First-principles data

[r2SCAN with HSE06 band edges] CuZn₂GaS₄ (space group No. 121), Li_Zn center: (-1/0) charge transition level above the VBM = 0.11 eV, (-1/0) charge transition level below the CBM = 2.52 eV
[HSE06] YAlF6 (space group Fm-3m), F vacancy: (0/+1) charge transition level above the VBM = 7.23 eV, (0/+1) charge transition level below the CBM = 2.34 eV, (-1/0) charge transition level above the VBM = 8.16 eV, (-1/0) charge transition level below the CBM = 1.41 eV
[HSE06] Li₂HPO₃·H₂O (space group No. 14), Ca_Li center, at (0.19, 0.68, 0.61) on a 4e lattice site: (-1/+1) charge transition level above the VBM = 5.70 eV, (-1/+1) charge transition level below the CBM = 2.22 eV
[HSE06] HfSiO4 (space group I41/amd), Ti on Hf's site next to a vacancy of Si (remark: the host may rearrange around Ti_Hf–v_Si(+1); a lower state of Ti_Hf–v_Si(+1) may be missing; Ti_Hf–v_Si can rearrange into a lower defect): (-1/+1) charge transition level above the VBM = 2.26 eV, (-1/+1) charge transition level below the CBM = 4.98 eV
[r2SCAN with HSE06 band edges] SrAg₂SiS₄ (space group No. 23), Li_Sr center: (-1/0) charge transition level above the VBM = 0.04 eV, (-1/0) charge transition level below the CBM = 1.67 eV
[r2SCAN with HSE06 band edges] B1 strontium monoxide, Hᵢ center: (-1/+1) charge transition level above the VBM = 3.39 eV, (-1/+1) charge transition level below the CBM = 1.41 eV
[HSE06] PtSnTe (space group Pca21), N on Te's site (remark: further charges may be stable): (-1/+1) charge transition level above the VBM = 0.02 eV, (-1/+1) charge transition level below the CBM = 0.15 eV
[HSE06] MgGaF₅ (space group No. 20), Mg_Ga center (remark: further charges may be stable): (-1/0) charge transition level above the VBM = 1.46 eV, (-1/0) charge transition level below the CBM = 6.88 eV
[HSE06] dilithium cyanamide (space group No. 139), Ca_Li center: (0/+1) charge transition level above the VBM = 4.18 eV, (0/+1) charge transition level below the CBM = 0.72 eV, (-1/0) charge transition level above the VBM = 4.39 eV, (-1/0) charge transition level below the CBM = 0.51 eV
[HSE06] aluminum orthotantalate (space group No. 12), Al_Ta center: (-1/+1) charge transition level above the VBM = 1.69 eV, (-1/+1) charge transition level below the CBM = 4.05 eV, (-2/-1) charge transition level above the VBM = 2.68 eV, (-2/-1) charge transition level below the CBM = 3.06 eV
[HSE06] BaSi₄O₉ (space group No. 188), Siᵢ center (remark: further charges may be stable): (-2/0) charge transition level above the VBM = 5.04 eV, (-2/0) charge transition level below the CBM = 1.15 eV
[DD-RSH-CAM] barium pentatitanate (space group No. 14), Oᵢ center (remark: further charges may be stable): (-2/0) charge transition level above the VBM = 3.39 eV, (-2/0) charge transition level below the CBM = 2.14 eV
[HSE06] Cd2GeSiAs4 (space group I-4), Al on Ge's site: (-1/0) charge transition level above the VBM = 0.02 eV, (-1/0) charge transition level below the CBM = 0.99 eV
[r2SCAN+rVV10 with HSE06 band edges] RbAgSe₄ (space group No. 19), v_Rb center (remark: further charges may be stable): (-1/0) charge transition level above the VBM = 0.12 eV, (-1/0) charge transition level below the CBM = 1.83 eV
[r2SCAN with HSE06 band edges] Mg₃WO₆ (space group No. 148), Mn_Mg center (remark: further charges may be stable): (+1/+2) charge transition level above the VBM = 2.17 eV, (+1/+2) charge transition level below the CBM = 2.64 eV, (0/+1) charge transition level above the VBM = 2.70 eV, (0/+1) charge transition level below the CBM = 2.10 eV
[HSE06] fergusonite lutetium orthotantalate (space group No. 15), v_O center, site (0.25, 0.47, 0.22), multiplicity 8, Wyckoff letter f: (+1/+2) charge transition level above the VBM = 3.61 eV, (+1/+2) charge transition level below the CBM = 2.10 eV, (0/+1) charge transition level above the VBM = 3.84 eV, (0/+1) charge transition level below the CBM = 1.88 eV, (-1/0) charge transition level above the VBM = 5.17 eV, (-1/0) charge transition level below the CBM = 0.55 eV
[DD-RSH-CAM] Ba2SiSe4 (space group P21/m), interstitial Si: (-2/-1) charge transition level above the VBM = 3.05 eV, (-2/-1) charge transition level below the CBM = 0.77 eV
[HSE06] antimonselite (antimony(III) selenide), Mg_Sb center, Wyck. 4c, x/a = 0.03, y/b = 0.25, z/c = 0.17: (-1/+1) charge transition level above the VBM = 0.42 eV, (-1/+1) charge transition level below the CBM = 1.03 eV
[HSE06] tellurobismuthite (dibismuth tritelluride), Te_Bi center: (-1/+1) charge transition level above the VBM = 0.54 eV, (-1/+1) charge transition level below the CBM = 0.32 eV
[r2SCAN with HSE06 band edges] Ge(TeO₃)₂ (space group No. 14), F_O center, at (0.27, 0.71, 0.59) on a 4e lattice site: (0/+1) charge transition level above the VBM = 3.18 eV, (0/+1) charge transition level below the CBM = 2.19 eV, (-1/0) charge transition level above the VBM = 4.08 eV, (-1/0) charge transition level below the CBM = 1.29 eV
[HSE06] beta-trigermanium tetranitride (space group No. 176), Ga_Ge center: (-1/0) charge transition level above the VBM = 0.84 eV, (-1/0) charge transition level below the CBM = 2.86 eV
[DD-RSH-CAM] RbYO₂ (space group No. 166), Zr_Y center (remark: further charges may be stable): (0/+1) charge transition level above the VBM = 6.26 eV, (0/+1) charge transition level below the CBM = 0.55 eV
[HSE06] wurtzstannite copper zinc tin sulphide, Sn_Zn center (remark: further charges may be stable): (+1/+2) charge transition level above the VBM = 0.47 eV, (+1/+2) charge transition level below the CBM = 0.75 eV, (0/+1) charge transition level above the VBM = 0.57 eV, (0/+1) charge transition level below the CBM = 0.65 eV
[HSE06] double perovskite strontium magnesium tungstate (space group No. 87), v_W center: (-6/-2) charge transition level above the VBM = 2.83 eV, (-6/-2) charge transition level below the CBM = 1.63 eV
[r2SCAN+rVV10 with HSE06 band edges] Mg₂ZnTe₃ (space group No. 9), Fe_Mg center, Wyck. 4a, frac. coords. 0 0.08 0 (remark: further charges may be stable): (0/+1) charge transition level above the VBM = 0.68 eV, (0/+1) charge transition level below the CBM = 2.25 eV, (-1/0) charge transition level above the VBM = 2.16 eV, (-1/0) charge transition level below the CBM = 0.77 eV
[HSE06] wurtzite AlN (space group P63mc), O on N's site next to interstitial N (remark: O_N–N_i(+2) is lower with its parts further apart; the host may rearrange around O_N–N_i(+2); the host may rearrange around O_N–N_i(+1)): (+1/+2) charge transition level above the VBM = 0.74 eV, (+1/+2) charge transition level below the CBM = 4.86 eV
[r2SCAN with HSE06 band edges] HfV2O7 (space group Pa-3), interstitial H: (0/+1) charge transition level above the VBM = 3.34 eV, (0/+1) charge transition level below the CBM = 0.80 eV
[HSE06] BaTe₂O₆ (space group No. 63), v_O center, Wyckoff site 16h, x = 0.24, y = 0.11, z = 0.04 (remark: further charges may be stable): (0/+2) charge transition level above the VBM = 1.49 eV, (0/+2) charge transition level below the CBM = 1.84 eV, (-2/0) charge transition level above the VBM = 2.05 eV, (-2/0) charge transition level below the CBM = 1.28 eV
[HSE06] ferroelectric lithium metaniobate (space group No. 161), Hᵢ center: (0/+1) charge transition level above the VBM = 4.34 eV, (0/+1) charge transition level below the CBM = 0.78 eV, (-1/0) charge transition level above the VBM = 4.79 eV, (-1/0) charge transition level below the CBM = 0.33 eV
[r2SCAN with HSE06 band edges] BiCu3S3 (space group P212121), N on S's site, site 4a at 0.1 0.83 0.06: (-1/0) charge transition level above the VBM = 0.76 eV, (-1/0) charge transition level below the CBM = 0.95 eV
[PBE0] beta-Si3N4 (space group P63/m), B on Si's site next to Si on N's site (remark: B_Si–Si_N can rearrange into a lower defect): (+1/+2) charge transition level above the VBM = 1.90 eV
[HSE06] calcium monophosphide (space group No. 189), Hᵢ center: (-1/+1) charge transition level above the VBM = 0.17 eV, (-1/+1) charge transition level below the CBM = 0.84 eV